Simulation summary

Crystal, Space group, System, Functional, Remark, Average defect scattering rate of 2 THz phonons from the force-constant difference alone [ns⁻¹], Average defect scattering rate of 3 THz phonons from the force-constant difference alone [ns⁻¹], Average defect scattering rate of 4 THz phonons from the force-constant difference alone [ns⁻¹], Average defect scattering rate of 6 THz phonons from the force-constant difference alone [ns⁻¹], Average defect scattering rate of 8 THz phonons from the force-constant difference alone [ns⁻¹], Average defect scattering rate of 12 THz phonons from the force-constant difference alone [ns⁻¹]
3C-SiC, F-43m, "Ca on C's site, charge +3, 1 unpaired electron, Ca relaxed off the site, no free-carrier scattering, 1e20 defects/cm³", PBEsol (partly with r2SCAN force constants) + T-matrix and Boltzmann transport, "the same calculation in r2SCAN missed its lab check on dopants that give free carriers; the defect's scattering is probably a little low; leaves out scattering by the defect's spin or reorientation; from a small supercell, whose images affect the defect strongly", 0.77, 8.3, 220, 150, 200, 180